Calculated properties

BiIIn₂Se₄ (space group Pnma)
functional: HSE06
calculated Eg (direct): 2.19 eV
calculated fundamental gap including spin–orbit effects: 1.75 eV
calculated direct gap Eg,dir with spin-orbit coupling included: 1.78 eV

AuGa₃La₂ (space group Fmmm)
functional: r2SCAN
La 5d projected DOS at the Fermi level (states/eV per La atom): 0.97
La 4f projected DOS at the Fermi level (states/eV per La atom): 0.088
Au 5d projected DOS at the Fermi level (states/eV per Au atom): 0.093
Ga 4s projected DOS at the Fermi level (states/eV per Ga atom): 0.009
Ga 4p projected DOS at the Fermi level (states/eV per Ga atom): 0.48

C4H10CdCl4F6N2 (space group C2/c)
functional: HSE06
calculated energy gap: 5.2 eV

HfNi9Si2 (space group P4/mmm)
functional: r2SCAN
DOS at EF with SOC: 0.39 per eV per atom
E_coh (SOC): 5.14 eV per atom